First-principles data

When Rb4Zr3Te16 (No. 15) is calculated with r2SCAN+rVV10, the E(VB) − E(VB−1) is 0.00 eV.

When K2Ti2Se5 (No. 15) is calculated with r2SCAN+rVV10, the E(VB) − E(VB−1) is 0.00 eV.

We ran r2SCAN on NaPdIO6 (No. 149) and found that its E(VB) − E(VB−1) is 0.04 eV.

When BaIn2P2 (No. 14) is calculated with r2SCAN+rVV10, the E(VB) − E(VB−1) is 0.19 eV.

We ran r2SCAN+rVV10 on elpasolite Cs2LiLaCl6 and found that its E(VB) − E(VB−1) is 0.00 eV.

We ran r2SCAN+rVV10 on CsNaHgSe (No. 129) and found that its E(VB) − E(VB−1) is 0.00 eV.

When NaGeTaO5 (No. 15) is calculated with r2SCAN, the E(VB) − E(VB−1) is 0.01 eV.

When Cs3B3O4(OH)4·2H2O (No. 36) is calculated with r2SCAN, the E(VB) − E(VB−1) is 0.02 eV.

When Tl3ZrF7 (R3m) is calculated with r2SCAN, the E(VB) − E(VB−1) is 0.17 eV.

We ran r2SCAN on La2O2(SeO3) (Pc) and found that its E(VB) − E(VB−1) is 0.00 eV.

When CaGaSnH (No. 156) is calculated with r2SCAN, the E(VB) − E(VB−1) is 0.00 eV.

We ran r2SCAN+rVV10 on Rb2AgInCl6 (R-3) and found that its E(VB) − E(VB−1) is 0.00 eV.